Formula	Symmetry	System	Method	Remark	Result
InGaZnO4	P2/m	Sn on Ga's site next to a vacancy of Ga, with its cations ordered, net spin 1 μB at charge -1 and 0 μB at charge -2	DD-r²SCAN	one charge is never the lowest (negative U); such values missed their lab check	reorganisation energy λ for q = -1, starting at the q = -2 equilibrium geometry 1.03 eV; mean number of phonons emitted (Huang–Rhys factor) on relaxing in charge state -1 from the charge -2 geometry 36; effective phonon frequency ħΩ for charge state -1 in the -1/-2 configuration coordinate diagram 24 meV; reorganisation energy λ for q = -2, starting at the q = -1 equilibrium geometry 1.35 eV; mean number of phonons emitted (Huang–Rhys factor) on relaxing in charge state -2 from the charge -1 geometry 40; effective phonon frequency ħΩ for charge state -2 in the -1/-2 configuration coordinate diagram 30 meV
C	Fd-3m, #227	Re_C center, net magnetization 2 μB (q = +1), 1 μB (q = 0)	HISS	such values missed their lab check	reorganisation energy λ for q = +1, starting at the q = 0 equilibrium geometry 0.04 eV; mean number of phonons emitted (Huang–Rhys factor) on relaxing in charge state +1 from the charge 0 geometry 0.38; effective phonon frequency ħΩ for charge state +1 in the +1/0 configuration coordinate diagram 92 meV; reorganisation energy λ for q = 0, starting at the q = +1 equilibrium geometry 0.04 eV; mean number of phonons emitted (Huang–Rhys factor) on relaxing in charge state 0 from the charge +1 geometry 0.38; effective phonon frequency ħΩ for charge state 0 in the +1/0 configuration coordinate diagram 93 meV
alpha-Al2O3	R-3c	In on Al's site, net spin 1 μB at charge -1 and 0 μB at charge -2	HSE06	one charge is never the lowest (negative U); such values missed their lab check	reorganisation energy λ for q = -1, starting at the q = -2 equilibrium geometry 1.45 eV; mean number of phonons emitted (Huang–Rhys factor) on relaxing in charge state -1 from the charge -2 geometry 32; effective phonon frequency ħΩ for charge state -1 in the -1/-2 configuration coordinate diagram 38 meV; reorganisation energy λ for q = -2, starting at the q = -1 equilibrium geometry 1.28 eV; mean number of phonons emitted (Huang–Rhys factor) on relaxing in charge state -2 from the charge -1 geometry 28; effective phonon frequency ħΩ for charge state -2 in the -1/-2 configuration coordinate diagram 36 meV
wurtzite GaN	-	Ta_i center, spin magnetic moments of 1 and 0 μB in charge states +4 and +3, respectively, metastable in charge state +3	DD-r²SCAN	the same atoms are lower as another defect; an unsure charge correction; such values missed their lab check	reorganisation energy λ for q = +4, starting at the q = +3 equilibrium geometry 1.62 eV; mean number of phonons emitted (Huang–Rhys factor) on relaxing in charge state +4 from the charge +3 geometry 71; effective phonon frequency ħΩ for charge state +4 in the +4/+3 configuration coordinate diagram 21 meV; reorganisation energy λ for q = +3, starting at the q = +4 equilibrium geometry 1.00 eV; mean number of phonons emitted (Huang–Rhys factor) on relaxing in charge state +3 from the charge +4 geometry 55; effective phonon frequency ħΩ for charge state +3 in the +4/+3 configuration coordinate diagram 16 meV